## reaction Hf(N(CH3)2)2(Cp)* → Hf(N(CH3)2)2* + (Cp)* on Si-terminated HfSi(210) (axes b < c < a)
RPBE//rev-vdW-DF2 results
remark: DFT didn't follow the whole path
reaction barrier measured from the adsorbed reactant: 1.26 eV

## unsupported (0001) nanosheet of 6 cation layers taken from the wurtzite polymorph of ZnO (P6_3mc), bare
r2SCAN+rVV10 results
remark: not checked against measurements; the relaxation didn't fully converge; it may have no barrier to the lower form; only metastable
⟨M–O⟩ bond length of 3-coordinated O at the negative polar (P⁻) termination: 1.88 Å
average net Bader charge of O with 3 cation neighbors at the P− surface: -1.19 e

## a single V adatom on W(100)
transition-state theory on RPBE with r2SCAN+rVV10's prefactor results
remark: the same calculation in r2SCAN+rVV10 missed its lab check on barriers; the prefactor is assumed, and may be tenfold off
rate per path of the adatom exchange mechanism with a surface-layer atom at 25 °C: 3.3e-23 s⁻¹
rate per path of the adatom exchange mechanism with a surface-layer atom at 100 °C: 4.3e-16 s⁻¹
rate per path of the adatom exchange mechanism with a surface-layer atom at 250 °C: 5.5e-08 s⁻¹
rate per path of the adatom exchange mechanism with a surface-layer atom at 400 °C: 0.0017 s⁻¹

## γ-InSe in space group R3m with As on 6.25% of its Se sites, N(As) = 1.1×10²¹ cm⁻³, bulk layered crystal, periodic array of neutral dopants, site beside 3 In (in its layer's lower half, along z), at the undoped r2SCAN+rVV10 lattice, site symmetry 3m, no spin-orbit coupling
r2SCAN on r2SCAN+rVV10 geometries results
remark: not checked against measurements; another form is close in energy, and other methods may prefer it; the mass is rough, as the band is strongly mixed
band velocity at EF normalised to the undoped value after correction for band folding by the dopant array: 0.95

## layered hexagonal (held flat) AlN with Mg on 8.33% of the cation sites and Hf on 8.33% of the cation sites, clamped to the wurtzite phase's (0001) plane at +2% biaxial strain, one quasi-random Al40Mg4Hf4N48 cell
r2SCAN meta-GGA results
remark: not checked against measurements
unit-cell edge length a: 3.238 Å
c: 4.382 Å

## aqueous conversion of [Fe(C4H5NO4)(H2O)3]⁺ (distorted octahedral, sextet, ligand bound by 1 amine N and 2 carboxyl O) to [Fe(C4H6NO4)(OH)(H2O)2]⁺ (octahedral, sextet, ligand bound by 1 amine N and 2 carboxyl O, protonated at carboxyl O), balanced by liquid water; ligand, in any protonation state: iminodiacetate
LC-ωPBE-D3(BJ)/SMD//B3LYP-D4 with no outer waters results
remark: not checked against measurements
standard Gibbs free energy change at 25 °C: 19.6 kJ mol⁻¹

## amorphous Ga-Zn-O with Ga:Zn = 1:5, Zn atom (bonded to 4 O; 3.41 Å from the defect) at an O vacancy (charge +2; the missing O was bonded to 1 Ga and 3 Zn; nearest metals Zn at 2.3 Å, Zn at 2.4 Å, Zn at 2.5 Å, Ga at 3.1 Å and Zn at 3.4 Å)
LAK on r2SCAN geometries results
remark: such values missed their lab check; a learned potential made the glass; includes a lasting rearrangement of the glass
⁶⁷Zn quadrupole coupling constant (C_Q): 19.2 MHz

## clean TiN(100) surface, C atom (bonded to 2 H, C and Si) of intact adsorbed Si(nPr)(OMe)3, coverage 0.56 per nm²
RPBE ΔSCF on r2SCAN+rVV10 geometries results
remark: not checked against measurements; the hole is probably overscreened in this small cell
core-level C 1s binding-energy shift (relative to C bonded to 2 H, C and Si in gaseous Si(nPr)(OMe)3, after adding the adsorbate-free surface's work function): -1.78 eV